orthorhombic TiHfSi₄ in Amm2, -3.6% isotropic strain within the (010) plane | PBE | average volume per atom 14.7 Å3/atom